{"compound": "GaBN2", "space_group": "#115", "system": "uniaxial strain ∥ [110]: +2%", "method": "r2SCAN", "remark": "doubtful: the result may have an error that comes from the set-up or the analysis", "hole eff. mass (directional harmonic avg.) [m₀]": 0.542}